Simulation summary

crystal & space group & system & method & remark & result & measured \\
\hline
amorphous In-Zn oxide (In:Zn = 1:2) & - & Zn atom (bonded to 4 O at 1.93 to 2.01 Å), defect-free, quenched sample 5 & r2SCAN & such values missed their lab check; a learned potential made the glass & quadrupole coupling C_Q of ⁶⁷Zn -8.9 MHz; field-gradient asymmetry η 0.81 & - \\
amorphous Hf2Si2O5N2 & - & reaction Si-N + HBr → Si-Br + H-N of one molecule with one Si-N bond, at one 1.78 Å bond picked for a low product and as typical, with the attacked Si bonded to 3 O and 1 N, and the leaving N to 3 Si at angles of 116° and 120° to the bond & rev-vdW-DF2 on r2SCAN+rVV10 geometries & not checked against measurements; a learned potential made the glass; other bonds change too; the search is unsure in glasses with a metal & energy of the molecule beside the bond before it reacts (relative to the free gas and the empty glass) 2.50 eV & - \\
single-layer SnS2 stacked on polar single-layer CuGaP2Se6 & - & (√3×√3)R30° on (1×1), polar layer strained to fit, with SnS2 on its Cu-bearing face and its dipole pointing toward that face & HSE06 on r2SCAN+rVV10 geometries & not checked against measurements & valence band offset (SnS2's edge minus the polar layer's) -1.271 eV; valence band edge of SnS2 relative to the vacuum below the polar layer -7.663 eV; conduction band offset (SnS2's edge minus the polar layer's) -0.551 eV; conduction band edge of SnS2 relative to the vacuum below the polar layer -5.165 eV & - \\
bare Rh(111) & - & ordered monolayer of the carboxylic acid C7H5F9O2 (R-COOH → RCOO* + ½ H2, R = 1H,1H,2H,2H-perfluorohexyl), 3.22 molecules per nm², 2 per cell & optB88-vdW on rev-vdW-DF2 geometries & not checked against measurements & reaction energy per molecule (from the uncoated surface and the gas, negative if favourable) -1.58 eV & - \\
rock-salt PbSe & Fm-3m & As on Se's site & HSE06 & - & distance from the As atom to its nearest neighbour, Pb (charge -1) 2.94 Å; displacement of the As atom from the lattice site (charge -1) 0.01 Å & - \\
CoFe & Pm-3m, cubic & - & PBEsol & - & lattice constant a 2.802 Å & a = 2.86 Å (wairauite) \\
SiO2/Si(110) stack & - & Si vacancy (charge -2; 8.6 Å into the Si from the interface; nearest its centre are Si at 1.1 Å, Si at 2.1 Å and Si at 2.1 Å) in a stack & PBEsol on HSE06 geometries & atoms' shifts narrowly missed their lab check; one small model of the interface & initial-state Si 2p binding-energy shift caused by the defect (mean over 2 atoms 3.6 Å from the defect's centre, the lower in value of 2 sorts there) -0.36 eV; initial-state Si 2p binding-energy shift caused by the defect (one atom 3.6 Å from the defect's centre, the higher in value of 2 sorts there) -0.31 eV; initial-state Si 2p binding-energy shift caused by the defect (mean over 2 atoms 3.8 Å from the defect's centre) -0.59 eV; initial-state Si 2p binding-energy shift caused by the defect (mean over 4 atoms 3.9 Å from the defect's centre) -0.61 eV; initial-state Si 2p binding-energy shift caused by the defect (one atom 4.4 Å from the defect's centre) -0.44 eV & - \\
zinc-blende SiGe & - & interstitial vanadium atom, an ordered alloy, charge +2, spin 3/2, about Td symmetry, nucleus: Ge with 4 Si at 2.39 to 2.40 Å, 4.91 Å from the atom with the most spin, mean of 4 alike & r2SCAN on HSE06 geometries & - & net spin on the atom (in its Voronoi cell) 0.018 electrons & - \\